Calculated properties

According to r2SCAN with spin–orbit coupling, electrons as charge carriers in Sm(OH)2Cl in Pnma has a Seebeck coefficient at 300 K (doping 1e+18 per cm³) of -491 μV/K, a Seebeck coefficient at 300 K (doping 1e+19 per cm³) of -296 μV/K, a Seebeck coefficient at 300 K (doping 1e+20 per cm³) of -128 μV/K and a Seebeck coefficient at 300 K (doping 1e+21 per cm³) of -35 μV/K.
According to r2SCAN with spin–orbit coupling, electrons as charge carriers in CuCo4GaS8 in F-43m (remark: The undoped crystal's own electrons and holes change the coefficient by 10 μV/K or more up to 10¹⁸ per cm³ at 600 K and up to 10¹⁹ at 900 K, and the second set's often at heavier doping and lower temperature too. Those values hang on the gap, and on giving electrons and holes the same relaxation time. r2SCAN usually makes a gap too narrow. HSE06 gives these bands a gap of 1.56 eV) has a Seebeck coefficient at 300 K (doping 1e+18 per cm³) of -673 μV/K, a Seebeck coefficient at 300 K (doping 1e+19 per cm³) of -476 μV/K, a Seebeck coefficient at 300 K (doping 1e+20 per cm³) of -281 μV/K and a Seebeck coefficient at 300 K (doping 1e+21 per cm³) of -109 μV/K.
At the HSE06 with spin–orbit coupling level, positive charge carriers (holes) in PtSe4 in P21/c shows a Seebeck coefficient at 300 K (doping 1e+18 per cm³) of -6 μV/K, a Seebeck coefficient at 300 K (doping 1e+19 per cm³) of -3 μV/K, a Seebeck coefficient at 300 K (doping 1e+20 per cm³) of 25 μV/K and a Seebeck coefficient at 300 K (doping 1e+21 per cm³) of 28 μV/K.
At the r2SCAN with spin–orbit coupling level, electrons in CoAuS2 in R-3m (remark: The undoped crystal's own electrons and holes change the coefficient by 10 μV/K or more up to 10¹⁹ per cm³ at 600 K and up to 10²⁰ at 900 K, and the second set's often at heavier doping and lower temperature too. Those values hang on the gap, and on giving electrons and holes the same relaxation time. r2SCAN usually makes a gap too narrow. HSE06 gives these bands a gap of 1.19 eV) shows a Seebeck coefficient at 300 K (doping 1e+18 per cm³) of -578 μV/K, a Seebeck coefficient at 300 K (doping 1e+19 per cm³) of -381 μV/K, a Seebeck coefficient at 300 K (doping 1e+20 per cm³) of -193 μV/K and a Seebeck coefficient at 300 K (doping 1e+21 per cm³) of -64 μV/K.
At the HSE06 with spin–orbit coupling level, positive charge carriers (holes) in C14H8Ag2N8 in P-1 shows a Seebeck coefficient at 300 K (doping 1e+18 per cm³) of 716 μV/K, a Seebeck coefficient at 300 K (doping 1e+19 per cm³) of 518 μV/K, a Seebeck coefficient at 300 K (doping 1e+20 per cm³) of 320 μV/K and a Seebeck coefficient at 300 K (doping 1e+21 per cm³) of 128 μV/K.
According to HSE06 with spin–orbit coupling, positive charge carriers (holes) in Cs2KAl3F12 in R-3m (remark: The holes are so heavy that they may hop rather than move in bands, which the calculation assumes) has a Seebeck coefficient at 300 K (doping 1e+18 per cm³) of 871 μV/K, a Seebeck coefficient at 300 K (doping 1e+19 per cm³) of 673 μV/K, a Seebeck coefficient at 300 K (doping 1e+20 per cm³) of 474 μV/K and a Seebeck coefficient at 300 K (doping 1e+21 per cm³) of 275 μV/K.
According to r2SCAN with spin–orbit coupling, electrons as charge carriers in SrCu2F8 in I422 (remark: The electrons are so heavy that they may hop rather than move in bands, which the calculation assumes) has a Seebeck coefficient at 300 K (doping 1e+18 per cm³) of -751 μV/K, a Seebeck coefficient at 300 K (doping 1e+19 per cm³) of -553 μV/K, a Seebeck coefficient at 300 K (doping 1e+20 per cm³) of -355 μV/K and a Seebeck coefficient at 300 K (doping 1e+21 per cm³) of -160 μV/K.
According to r2SCAN with spin–orbit coupling, electrons as charge carriers in Ca5Ge2N6 in C2/c has a Seebeck coefficient at 300 K (doping 1e+18 per cm³) of -349 μV/K, a Seebeck coefficient at 300 K (doping 1e+19 per cm³) of -165 μV/K and a Seebeck coefficient at 300 K (doping 1e+20 per cm³) of -48 μV/K.
According to r2SCAN with spin–orbit coupling, positive charge carriers (holes) in strontium molybdate in Cmcm has a Seebeck coefficient at 300 K (doping 1e+18 per cm³) of 719 μV/K, a Seebeck coefficient at 300 K (doping 1e+19 per cm³) of 521 μV/K, a Seebeck coefficient at 300 K (doping 1e+20 per cm³) of 325 μV/K and a Seebeck coefficient at 300 K (doping 1e+21 per cm³) of 152 μV/K.
At the HSE06 with spin–orbit coupling level, electrons as charge carriers in pyroxene-type BiGaO3 shows a Seebeck coefficient at 300 K (doping 1e+18 per cm³) of -370 μV/K, a Seebeck coefficient at 300 K (doping 1e+19 per cm³) of -183 μV/K and a Seebeck coefficient at 300 K (doping 1e+20 per cm³) of -54 μV/K.
According to r2SCAN with spin–orbit coupling, electrons as charge carriers in rubidium metaphosphate in P21/c has a Seebeck coefficient at 300 K (doping 1e+18 per cm³) of -400 μV/K, a Seebeck coefficient at 300 K (doping 1e+19 per cm³) of -210 μV/K and a Seebeck coefficient at 300 K (doping 1e+20 per cm³) of -67 μV/K.
According to HSE06 with spin–orbit coupling, electrons as charge carriers in KAs4O6(N3) in P6/mmm has a Seebeck coefficient at 300 K (doping 1e+18 per cm³) of -396 μV/K, a Seebeck coefficient at 300 K (doping 1e+19 per cm³) of -207 μV/K, a Seebeck coefficient at 300 K (doping 1e+20 per cm³) of -63 μV/K and a Seebeck coefficient at 300 K (doping 1e+21 per cm³) of -57 μV/K.